Simulation summary

gaseous TiCl(NMe2), name: chloro(dimethylamido)titanium / G0W0@ωB97X-D3(BJ)//ωB97X-D3(BJ) (remark: not checked against measurements) / binding energy of occupied level 7 (counted from the highest, with levels of like energy grouped): 13.7 eV / binding energy of occupied level 8 (counted from the highest, with levels of like energy grouped): 14.4 eV / binding energy of occupied level 9 (counted from the highest, with levels of like energy grouped): 15.6 eV / binding energy of occupied level 10 (counted from the highest, with levels of like energy grouped): 16.0 eV / binding energy of occupied level 11 (counted from the highest, with levels of like energy grouped): 16.3 eV / binding energy of occupied level 12 (counted from the highest, with levels of like energy grouped): 20.3 eV
aqueous cleavage of the Si-O bond of Si(CH=CH2)(CH3)2-OSiH3 (a cluster model of a silylated oxide or low-k film) by HF with H3O⁺, direct reaction with 1 M pre-associated etchant without forming an adduct, 3 extra explicit solvent waters / ωB97M-V/C-PCM//B3LYP-D4 (remark: this method missed its lab check) / Gibbs energy barrier at 25 °C (largest rise from the reactants or any minimum reached first): 83.0 kJ/mol / log10 of the Eyring rate per bond in s⁻¹ (25 °C, 1 mol/L of preassociated etchant): -1.7
Ru-doped 2H-WSe2 (P63/mmc) with 4.17% of W sites substituted (6.7×10²⁰ cm⁻³), 3D bulk layered phase, charge-neutral ordered dopants, undoped r2SCAN+rVV10 cell, mm2 dopant site, no spin-orbit / HSE06 on r2SCAN+rVV10 geometries (remark: not checked against measurements; another form is close in energy, and other methods may prefer it) / shift on doping of the lowest level into which the conduction band edge splits: -0.252 eV / spectral weight of the lowest level into which the conduction band edge splits: 15 % / shift on doping of the second-lowest level into which the conduction band edge splits: -0.100 eV / spectral weight of the second-lowest level into which the conduction band edge splits: 20 % / shift on doping of the third-lowest level into which the conduction band edge splits: -0.005 eV / spectral weight of the third-lowest level into which the conduction band edge splits: 36 %
aqueous SiF3-NHCH3, before any attack on the bond shown by the dash / ωB97M-V/SMD//B3LYP-D4 / Si-N Wiberg bond order (bond to the leaving group): 0.89 / intrinsic atomic orbital charge on the central Si: 2.08 e / intrinsic atomic orbital charge on the leaving N: -0.91 e / HOMO energy: -9.917 eV / LUMO energy (may be a diffuse state): 0.813 eV
Au [Fm-3m], Zr on Au's site at the 1/2⟨110⟩ 60° dislocation, Burgers vector 1/2⟨110⟩, line along ⟨110⟩, glide plane (111), one defect per 8.7 Å of line / PBEsol / distance from Zr to its nearest atom (at the core): 2.81 Å / Löwdin charge of Zr (at the core): -0.04 e / distance of its best site from the core's centre: 3.9 Å / excess Voronoi volume of its best site in the clean core: 4.7 %
elementary step CH3CH2CH2C* → CH3CH2CHC* + H* on the Al/Cu-terminated η2-CuAl(001) surface, with cell axes ordered b < c < a / rev-vdW-DF2 (remark: this method missed its lab check) / activation barrier from the adsorbed reactant: 1.12 eV
β-gallium sesquioxide [#12], substitutional magnesium on the gallium site paired with substitutional tin on the gallium site, charge 0, on the Ga site with 6 O at 1.94 to 2.07 Å, atom: Mg with 6 O at 1.99 to 2.17 Å, part of the defect / r2SCAN ΔSCF (remark: such values missed their lab check, which had only other elements; the frozen core may make Mg's shifts 10 to 20% too large) / core-level Mg 2p binding-energy shift (relative to Mg on Ga's site at charge -1): 0.45 eV / initial-state part of the Mg 2p shift (relative to Mg on Ga's site at charge -1): 0.45 eV / final-state (screening) part of the Mg 2p shift (relative to Mg on Ga's site at charge -1): 0.00 eV
hydroxylated α-Al2O3(0001), with 15.3 bridging OH per nm², C atom (bonded to 3 H and C) of intact adsorbed AlH3(NEtMe2), coverage 0.73 per nm² / HSE06 ΔSCF on r2SCAN+rVV10 geometries (remark: not checked against measurements) / core-level C 1s binding-energy shift (relative to C bonded to 3 H and C in gaseous AlH3(NEtMe2)): -1.04 eV
the reaction Si(CH3)2(CHCH2)* → Si(CH3)(CHCH2)* + CH3* on Al/Cu-terminated θ-CuAl2(101) / harmonic transition-state theory on RPBE//rev-vdW-DF2 / log10 of the forward rate constant in s⁻¹ (200 °C): 2.9 / log10 of the forward rate constant in s⁻¹ (300 °C): 4.6 / log10 of the forward rate constant in s⁻¹ (400 °C): 5.9
(101) face of alpha-cristobalite SiO2 with 2.4 O-bound trimethylsilyl groups and 2.4 OH groups per square nanometre, O atom (in C5H5F3O2; bonded to H and C; donating an H bond to O) of reacted trifluoroacetylacetone (enol) (turned into C6H8F3O2 (with CH3 from the slab, on Si)), adsorption density 0.61 nm⁻² / PBEsol ΔSCF on r2SCAN+rVV10 geometries (remark: not checked against measurements; one of several forms of this termination; other products may be lower) / core-level O 1s binding-energy shift (relative to O bonded to H and C in gaseous Htfac): -1.49 eV
Ta(110) with its terrace covered by 0.8 F per nm², etch step *TaF4 + *F → TaF5(g) (the Ta is an adatom, and takes F from the terrace), A = 1.23 nm² per surface cell / rev-vdW-DF2//r2SCAN+rVV10 (remark: not checked against measurements) / reaction energy (to the adsorbed product in its lowest form found): 1.17 eV
a single Mo adatom on two layers of pseudomorphic Mo on Ru(0001) / r2SCAN+rVV10 (remark: the adatom is partly embedded, or the surface buckles under it; the added element's arrangement is assumed) / distance to the nearest Mo atom (at its lowest site): 2.39 Å / height above the clean surface's outermost atom (at its lowest site): 1.77 Å / Bader charge (at its lowest site): -0.01 e / magnitude of its Hirshfeld spin moment (at its lowest site): 0.00 μB
Pt(CH2CHCH2)2 adsorbed on Si-terminated PtSi(011) (axes b < a < c) precovered with 3.8 N(CH3)2 per nm², lateral cell area: 1.58 nm² / optB88-vdW//rev-vdW-DF2 (remark: the same calculation in rev-vdW-DF2 missed its lab check on clean surfaces; it binds differently on the clean surface) / change in adsorption energy from the clean surface (positive if weaker): 1.92 eV
amorphous Hf0.5Zr0.5O2 on amorphous SiO2, O atom (bonded to 3 Hf at 1.99 to 2.27 Å; 3.3 Å from the defect's centre; 4.3 Å into the amorphous Hf0.5Zr0.5O2 from the interface) at interstitial H (charge -2; spin moment 1 μB; 4.5 Å into the amorphous Hf0.5Zr0.5O2 from the interface) in a stack / PBEsol ΔSCF on HSE06 geometries (remark: atoms' shifts narrowly missed their lab check; one small model of the interface; the mean of any spin-split line; includes a wider rearrangement of the stack) / core-level O 1s binding-energy shift (relative to the same atom without the defect): -0.28 eV
lithium and tantalum co-doped GaN, hexagonal BN-like polymorph with planarity enforced, 12.5% and 12.5% of cation sites respectively, relaxed lattice parameters and positions (zero stress), one Ga36Li6Ta6N48 SQS, no configurational averaging / HSE06 on r2SCAN+rVV10 geometries (remark: this method missed its lab check) / calculated band gap (counting any defect levels): 1.55 eV
a-SnO2, reaction Sn-O + H2O → Sn-OH + H-O of one molecule with one Sn-O bond, 3 typical bonds, averaged / r2SCAN+rVV10 (remark: this method missed its lab check on reaction energies; a learned potential made the glass; the search is unsure in glasses with a metal; many such bonds gave no path; at some sites the attacked bond doesn't fully break; at some sites it includes a lasting rearrangement of the glass) / reaction energy (from the free gas and the empty glass, negative if favourable): 0.68 eV